r²SCAN on r²SCAN+rVV10 geometries gives an Al atom (bonded to 3 C, and to O and Al of the surface) of intact adsorbed AlEt3 on bare α-Al2O3(0001) (coverage 0.73 per nm²) (remark: at best metastable, as a reacted form is lower) a ground-state QTAIM charge of Al of 2.33 e, a Q_Bader of Al (final state, incl. core-hole charge) of 2.32 e and a gain in QTAIM electron population of the adsorbate due to the core hole (exaggerates the charge transfer) of 0.22.